* LuNbN2 (space group P63/mmc), no spin: r2SCAN meta-GGA atomic volume 11.7 A^3/atom
* LiFeO3 (space group Fddd): r²SCAN+U atomic volume 9.5 A^3/atom
* ThScSb (space group I4/mmm): r2SCAN meta-GGA formation enthalpy -0.82 eV per atom
* SnRbI3 (space group Pnma, orthorhombic): r2SCAN meta-GGA bulk modulus 15 GPa